First-principles data

2H-BaNiO3 [P63/mmc, #194], under uniaxial strain of -1% in the [0001] direction; HSE06 (remark: without LO-TO splitting); highest-frequency Γ mode without LO–TO splitting 670 cm-1
hexagonal CeCuGe [P63/mmc, #194], under biaxial strain of -1.6% in the (0001) plane; PET-OMat-S (machine-learned potential) (remark: without LO-TO splitting); highest-frequency Γ mode without LO–TO splitting 241 cm-1
rhombohedral ordered InAs0.25Sb0.75 [R3m, #160]; r²SCAN (remark: without LO-TO splitting); highest-frequency Γ mode without LO–TO splitting 207 cm-1
tetragonal Cs2CaCdP2 [P-4m2, #115]; PBEsol (remark: without LO-TO splitting); highest-frequency Γ mode without LO–TO splitting 284 cm-1